dielectric-dependent r2SCAN hybrid on r2SCAN geometries run on SiC (P63mc), P on Si's site at the Si core of the basal 90° Shockley partial, 4H polytype, Burgers vector 1/3⟨1-100⟩, line along ⟨11-20⟩, glide plane (0001), core structure: glide set, with the single-period reconstruction, one defect per 12.3 Å of line (remark: the same calculation in r2SCAN missed its lab check in Si) finished: binding energy to the dislocation in charge state +1 (positive = attractive) = 0.61 eV
harmonic transition-state theory on r2SCAN+rVV10//rev-vdW-DF2 run on the reaction Al(CH3)2(Cp)* → Al(CH3)2* + (Cp)* on Al/Ru-terminated RuAl(110) (remark: the same calculation in rev-vdW-DF2 missed its lab check on barriers; an adsorbate's ring lies on the surface, and has nearly left its metal; the slab's lower magnetic state isn't used; further bonds break past the saddle) finished: log10 of the forward rate constant in s⁻¹ at 200 °C = 9.8, log10 of the forward rate constant in s⁻¹ at 300 °C = 10.6, log10 of the forward rate constant in s⁻¹ at 400 °C = 11.1
r2SCAN + one-dimensional multiphonon theory with HSE06 coupling run on HZO (HfZrO4) (Pc, No. 7), point defect Au_Hf, net spin 0 μB at charge -1 and 1 μB at charge -2 (remark: such values missed their lab check badly, and real capture can be far faster) finished: direct multiphonon electron capture cross-section at 300 K, charge state -1 = 3.6e-19 cm²
DD-r2SCAN run on zinc-blende GaAs (F-43m), vacancy of Ga next to interstitial H, net spin 1 μB at charge -1 and 0 μB at charge -2 (remark: from an extrapolated curve; such barriers missed their lab check, and real ones can be far lower) finished: classical hole-capture energy barrier from the crossing of the configuration-coordinate curves, initial charge -2 = 0.48 eV
rev-vdW-DF2 run on monolayer SnSSe on monolayer SnS2, S-Sn-Se from the bottom, in AbC AbC stacking, sites lettered from the bottom, anions in capitals, strained to a common lattice (remark: not checked against measurements) finished: electrostatic potential of the top vacuum region relative to the bottom one = 330.9 mV, interlayer shear phonon frequency with the layers treated as rigid = 21.7 cm⁻¹, rigid-layer LBM frequency = 30.6 cm⁻¹
LAK on r2SCAN geometries run on amorphous In-Ga-Zn oxide (In:Ga:Zn = 2:3:1), O atom (neighbours Ga at 1.99 Å (which has 5 O), Ga at 2.01 Å (6 O), In at 2.17 Å (5 O), In at 2.49 Å (6 O); 2.28 Å from the defect) at an O vacancy with one H 2.3 Å away (charge 0; as H on metal; the missing O was bonded to 2 In and 1 Ga; the metals nearest to the vacant site are Ga at 1.6 Å, In at 1.9 Å, In at 3.3 Å, In at 3.4 Å and Ga at 3.6 Å) (remark: a learned potential made the glass; this form is never the stable one in HSE06) finished: s-projected atomic spin population (PAW sphere) = 0.006 electrons, spin-up minus spin-down p occupancy of the atom's PAW sphere = 0.078 electrons
G0W0@ωB97X-D3(BJ)//ωB97X-D3(BJ) run on gaseous Ir(NH2), name: amidoiridium (remark: not checked against measurements) finished: electron binding energy of occupied level 7, numbered downward from the highest with degenerate levels taken together = 10.3 eV, electron binding energy of occupied level 8, numbered downward from the highest with degenerate levels taken together = 12.0 eV, electron binding energy of occupied level 9, numbered downward from the highest with degenerate levels taken together = 14.6 eV, electron binding energy of occupied level 10, numbered downward from the highest with degenerate levels taken together = 16.9 eV, electron binding energy of occupied level 11, numbered downward from the highest with degenerate levels taken together = 26.4 eV
PBEsol ΔSCF on r2SCAN+rVV10 geometries run on clean (001) face of TiSi2 in the C54 structure, C atom (bonded to O and S, and to Si and Ti of the surface) of intact adsorbed COS, coverage 0.64 per nm² (remark: its lab check passed, but had no case like this; the thin slab distorts; the surface is metastable, as it has a lower form; partly dissociated, with a bond stretched by over 18%) finished: BE(C 1s) relative to the Fermi edge with single-line experimental calibration = 285.21 eV
r2SCAN on r2SCAN+rVV10 geometries run on Ir(111)-(2×2)-O (θ = 1/4, fcc sites), I atom (bonded to Ti, and to Ir of the surface) of intact adsorbed TiI4, coverage 0.98 per nm² (remark: at best metastable, as a reacted form is lower; a bond of the surface opens) finished: Bader atomic charge q(I) in the electronic ground state = -0.22 e, Bader atomic charge q(I) in the core-hole final state, hole charge counted = 0.11 e, gain in QTAIM electron population of the adsorbate due to the core hole (exaggerates the charge transfer) = 0.80
DFT (PBEsol) run on amorphous InGaZnO4 slab bearing 6.9 OH per square nanometer of surface, band of the bend of OH bonded to In and Zr (the highest in wavenumber of 3 such; one mode per cell) at the reacting site after the step O-ZrCl3* + H2O → O-ZrCl2(OH)* + HCl (earlier: ZrCl4 binds at O-H and loses Cl as HCl), 1.2 nm² cell (remark: not checked against measurements; one small patch, and a learned potential made the glass; other bonds also changed, which the equation doesn't show; the product may have lower forms; rough, from few k-points) finished: infrared intensity per cell, sum of the two in-plane polarizations = 71 km/mol
r2SCAN with a full core hole run on amorphous indium gallium oxide with an atomic In:Ga ratio of 1:2, O atom (neighbours Ga at 1.84 Å (which has 4 O), In at 2.03 Å (4 O), In at 2.23 Å (4 O); 3.54 Å from the defect) at an O vacancy (charge 0; the missing O was bonded to 1 In and 2 Ga; nearest metals In at 1.6 Å, Ga at 1.7 Å, Ga at 2.4 Å, Ga at 3.2 Å and Ga at 3.7 Å), 1 eV broadening, energy scale calibrated to ZnO's measured peak (remark: such values missed their lab check; a learned potential made the glass) finished: leading-edge position of the O K-edge XAS at σ_abs = 0.25 Mb = 531.07 eV, centroid energy of the O K-edge absorption spectrum between 528 and 548 eV = 538.31 eV, energy position of peak 1 of 4 in the O K-edge X-ray absorption near-edge structure = 533.2 eV, energy of the 2nd of 4 peaks in the O K-edge XANES = 536.7 eV, energy position of peak 3 of 4 in the O K-edge absorption spectrum = 537.9 eV, photon energy of the 4th of 4 absorption maxima at the oxygen K edge = 540.0 eV
DFT (r2SCAN) run on magnesium-doped 4H-SiC (P6_3mc) containing 1.3×10²¹ cm⁻³ of substitutional Mg_C (2.78% of that sublattice), periodic array of neutral dopants, site beside 4 Si (quasi-cubic), at the undoped r2SCAN lattice, site symmetry 1, no spin-orbit coupling (remark: not checked against measurements; another form is close in energy, and other methods may prefer it) finished: calculated mean energy of the third-lowest impurity band in the gap (above the valence band edge) = 2.81 eV, calculated bottom of the third-lowest impurity band in the gap (above the valence band edge) = 2.56 eV, calculated top of the third-lowest impurity band in the gap (above the valence band edge) = 3.09 eV, filling of the third-lowest impurity band in the gap = 0.0 %, share on Mg of the third-lowest impurity band in the gap = 5.0 %, share on Mg's neighbors of the third-lowest impurity band in the gap = 39 %
TASK on r2SCAN geometries run on GaAlAs2 (P-4m2) with Be on 12.5% of the Ga sites (1.4×10²¹ cm⁻³), ordered alloy, periodic array of neutral dopants, at the undoped r2SCAN lattice, no spin-orbit coupling (remark: the same calculation in HSE06 missed its lab check) finished: hole optical effective mass = 0.511 m_e, bare plasma energy = 1.92 eV
DFT (r2SCAN) run on F-43m BP with [C_B] = 1.3×10²¹ cm⁻³ (3.12% of B sites), periodic array of neutral dopants, at the undoped r2SCAN lattice, no spin-orbit coupling (remark: the same calculation in HSE06 missed its lab check; the Fermi level is uncertain) finished: Fermi level relative to the valence band maximum = 1.596 eV
DD-PBE0 on HSE06 geometries run on alpha-quartz SiO2 (P3221), Cd on Si's site, charge +2, spin 2, about C2 symmetry, nucleus: Si with 4 O at 1.58 to 1.68 Å, 1.68 Å from the atom with the most spin, mean of 4 alike (remark: a lower, rearranged state exists; the ground state is unsure) finished: spin-up minus spin-down electron count in the atom's Voronoi cell = -0.011 electrons
HISS run on CuAu-type InGaAs2, point defect Fe_Ga, net spin 5 μB at charge 0 and 4 μB at charge -1 (remark: this method missed its lab check) finished: (0/−1) defect level above the top of the valence band = 0.00 eV, (0/−1) defect level below the bottom of the conduction band = 0.95 eV
LC-ωPBE-D3(BJ)/SMD//B3LYP-D4 with no outer waters and a literature proton hydration energy run on addition of H2O to [Ta(C4H3O6)(OH)3]⁻ with loss of H⁺ to form [Ta(C4H3O6)(OH)4]²⁻ in aqueous media, ligand, in any protonation state: L-tartrate (remark: the same calculation in ωB97M-V/SMD missed its lab check; the method's mean absolute error on like measurements is 4.1 log units) finished: pK_a at 25 °C = 11.2
r2SCAN on r2SCAN+rVV10 geometries run on bare TiN(100) surface, O atom (bonded to C and Si) of intact adsorbed Si(OEt)4, coverage 0.86 per nm² (remark: the hole is probably overscreened in this small cell) finished: Bader atomic charge q(O) in the core-hole final state, hole charge counted = -0.81 e, gain in QTAIM electron population of the adsorbate due to the core hole (exaggerates the charge transfer) = 0.61
hybrid DFT (HSE06) run on MgO (Fm-3m), vanadium (V, which isn't a vacancy) on Mg's site, charge +2, spin 1/2, about D4h symmetry, nucleus: V with 6 O at 1.90 to 1.99 Å, part of the defect and with the most spin finished: spin-up minus spin-down electron count in the atom's Voronoi cell = 0.964 electrons, s-projected spin magnetization within the atom's PAW sphere = 0.006 electrons, site-projected net spin of p character (PAW sphere) = 0.009 electrons, d-orbital spin population in the atom's PAW sphere = 0.948 electrons
HSE06+D3(BJ) run on near-interface V_O, amorphous SiO2 on 1L MoS2, 7.5 Å into the amorphous SiO2 from interface 1, at a site bonded to 2 Si (remark: one site in one model; one charge is only metastable; includes a wider rearrangement of the stack; not converged with the cell's size; this method missed its lab check) finished: CTL (+2/0) referenced to the VBM of single-layer MoS2 = -0.07 eV, (+2/0) thermodynamic charge transition level referenced to the conduction-band minimum of monolayer MoS2, positive downward = 2.19 eV, Fermi level above the amorphous SiO2 VBM at which charge states +2 and 0 have equal formation energy = 2.67 eV, E_CBM(a-SiO2) − ε(+2/0) = 4.80 eV
r2SCAN+rVV10 run on polar o-phase (Pca21) HfO2 (111) film with 6 layers of metal ions and vacuum on both sides, polar axis c, with 1 × (OH⁻ added on the positive face and H⁺ added on the negative face), doped with 1 Al for Hf and 1 interstitial H per 45 Å² cell, dopants in the outermost cation layer at the polarization's negative face (remark: this method missed its lab check; includes a lasting rearrangement of the host) finished: ΔE_seg vs. mid-slab site (< 0 if segregation is favored) = -1.249 eV per Al
r2SCAN+rVV10 run on Si(001)-2×1 with adsorbed H on all spectator sites, band of the bend of SiH bonded to three Si (4 modes per cell) at the reacting site after the step Cl* + H* → HCl(g) (with one atom from each of two neighbouring top atoms that aren't dimerised (SiH-Cl and SiH-H); each site atom also has an outer H), 2.4 nm² cell (remark: not checked against measurements; the product may have lower forms) finished: IR intensity per cell with the field normal to the surface = 0.4 km/mol
DD-RSH-CAM run on luzonite-type Ga3AlAs4, point defect Pt_Ga, an ordered alloy (remark: spin-orbit coupling matters here, and is left out; less sure for a partly filled d or f shell) finished: (+1/0) defect level above the top of the valence band = 0.33 eV, (+1/0) defect level below the bottom of the conduction band = 1.56 eV, (0/−1) defect level above the top of the valence band = 0.83 eV, (0/−1) defect level below the bottom of the conduction band = 1.06 eV, (−1/−2) defect level above the top of the valence band = 1.35 eV, (−1/−2) defect level below the bottom of the conduction band = 0.54 eV
HSE06 on r2SCAN+rVV10 geometries run on two GaSe-type In2SeTe layers, Te-In-In-Se (from the bottom) on Se-In-In-Te (from the bottom), AbbA BccB stacked, sites lettered from the bottom, anions in capitals (remark: not checked against measurements) finished: calculated electronic band gap = 1.58 eV